Simulation summary

With evGW0@r2SCAN, we obtain for tetragonal CaO3Ti (I4/mcm) a calculated bandgap of 4.34 eV. In the lab, CaO3Ti (Pnma) shows a band gap of 3.4 eV. With DFT-HSE06, we obtain for monoclinic La2Se3 (P2_1/m) a calculated bandgap of 1.43 eV. When La2Se3 (I-43d) is measured, the band gap is 2.3 eV. With DFT-HSE06, we obtain for the (111) surface of YbSn3 (Pm-3m) (10.7 Å film) (remark: 4f levels left out) a calculated bandgap of 0.00 eV. With TASK, we obtain for orthorhombic ordered Cd0.5Hg0.5Te (Pnma) a calculated bandgap of 1.03 eV.